{"compound": "Ga5Sb3Se3", "space_group": "Pmm2", "method": "r²SCAN", "formation energy [eV per atom]": -0.4}